First-principles data

1. amorphous arsenic-selenium (50 at.% As and 50 at.% Se): r2SCAN+rVV10 (remark: a learned potential made the glass) material density 4.46 g/cm3